{"formula": "ordered GeSe0.25S0.75", "sg": "No. 2", "case": "point defect Cr(Ge), an ordered alloy, on the 2i site with 2 S + 1 Se neighbours at a mean 2.48 Å", "xc": "DFT-HSE06", "distance between Cr and its nearest neighbor S in the -2 charge state [Å]": 2.46, "displacement of Cr from the lattice site in charge state -2 [Å]": 0.86}